First-principles data

r2SCAN meta-GGA gives cubic Ca₃SbBr₃ (Pm3̄m) a theoretical width of the largest electronic gap close to E_F of 2.002 eV and a theoretical energy separation between the highest filled and lowest empty states of 2.002 eV.